{"formula": "Ag2GaInSe2Te2", "sg": "C2", "case": "(110) face, outermost layer Ag, subsurface Te, from the bulk band edges", "xc": "hybrid DFT (HSE06)", "valence band maximum below the vacuum level [eV]": 5.59}
{"formula": "calcium vanadium nitride Ca3VN3", "sg": "Cmcm", "case": "H at an interstitial site", "xc": "DD-RSH-CAM", "(0/1+) CTL above the VBM [eV]": 1.18, "(0/1+) CTL below the CBM [eV]": 1.14}
{"formula": "lanthanum nickel antimonide LaNiSb2", "sg": "P4/nmm", "case": "(001) face, outermost layer half a layer of Sb, subsurface La", "xc": "DFT (r2SCAN)", "scalar surface stress ½ Tr f (positive if tensile) [N/m]": 0.3}
{"formula": "rubidium sodium molybdenum fluoride Rb2NaMoF6", "sg": "Fm-3m", "case": "(110) face, outermost layer 2 F, subsurface Rb2NaMoF2, from the bulk band edges", "xc": "r2SCAN+U", "valence band maximum below the vacuum level [eV]": 5.86}
{"formula": "VOF3", "sg": "P21/c", "xc": "hybrid DFT (HSE06)", "calculated monolayer energy gap [eV]": 5.49}
{"formula": "Mg6CdZnO8", "sg": "P4/mmm", "case": "Mg on Zn's site, in the growth that favours it most", "xc": "r2SCAN with HSE06 band edges", "remark": "Its formation energy is below zero at every Fermi level, so either the crystal takes up this defect in bulk, or a competing phase that would limit it isn't listed", "E_form at the VBM (q = 0) [eV]": -0.29}
{"formula": "Dy2O2(SO4) (dysprosium oxysulfate)", "sg": "C2/c", "case": "(001) face, outermost layer Dy, subsurface O, from the bulk band edges", "xc": "DFT (r2SCAN)", "remark": "4f levels left out", "valence band maximum below the vacuum level [eV]": 5.75}
{"formula": "Zr2CoP", "sg": "P21/m", "case": "(100) surface, ending in P over Zr", "xc": "DFT (r2SCAN)", "scalar surface stress ½ Tr f (positive if tensile) [N/m]": 0.6}
{"formula": "BrClS2Sc2", "sg": "Pmm2", "xc": "r2SCAN+rVV10", "calculated monolayer energy gap [eV]": 2.46, "calculated lowest single-layer direct bandgap [eV]": 2.50}
{"formula": "ordered In1.5Ga0.5O3", "sg": "R-3", "case": "Ga interstitial", "xc": "r2SCAN with HSE06 band edges", "remark": "further charges may be stable", "(2+/3+) CTL above the VBM [eV]": 2.79, "(2+/3+) CTL below the CBM [eV]": 0.21, "(1+/2+) CTL above the VBM [eV]": 2.90, "(1+/2+) CTL below the CBM [eV]": 0.09, "(0/1+) CTL above the VBM [eV]": 2.97, "(0/1+) CTL below the CBM [eV]": 0.02}
{"formula": "tetragonal strontium magnesium molybdate", "case": "O vacancy defect, on the 4e position, fractional coordinates 0, 0, 0.26", "xc": "DD-RSH-CAM", "remark": "further charges may be stable", "(1+/2+) CTL above the VBM [eV]": 3.53, "(1+/2+) CTL below the CBM [eV]": 1.11}
{"formula": "CaIn2O4 (calcium indate)", "sg": "Fd-3m", "case": "Ni substitutional on In", "xc": "hybrid DFT (HSE06)", "(0/1+) CTL above the VBM [eV]": 1.27, "(0/1+) CTL below the CBM [eV]": 2.30, "(1-/0) CTL above the VBM [eV]": 1.77, "(1-/0) CTL below the CBM [eV]": 1.79}
{"formula": "magnesium vanadium nitride Mg2VN3", "sg": "Cmc21", "case": "Mg vacancy defect, optimal growth conditions for forming the defect", "xc": "r2SCAN with HSE06 band edges", "formation energy (EF = Eg/2) [eV]": 4.47}
{"formula": "calcium copper phosphide CaCu4P3", "sg": "P4/mmm", "case": "(100) face, outermost layer CaCu2P, subsurface Cu2P2", "xc": "DFT (r2SCAN)", "electron work function [eV]": 3.49}
{"formula": "copper magnesium oxide Cu2MgO4", "sg": "I41/a", "case": "Mg-on-Cu antisite defect, μi fixed by the host's decomposition phases", "xc": "r2SCAN with HSE06 band edges", "formation energy (EF = Eg/2) [eV]": 2.36}
{"formula": "BeTe1−xSex (x = 0.108)", "sg": "F-43m", "case": "random solid solution", "xc": "DFT (r2SCAN)", "average volume per atom [Å^3/atom]": 22.0}